First-principles data

- gas-phase reaction [AlH2(OtBu)]2 → 2 AlH2(OtBu): PBE0-D3(BJ) (remark: not checked against measurements) dissociation enthalpy at 298 K 262.0 kJ/mol, ΔrS(298 K, 1 bar) 221 J/(mol K)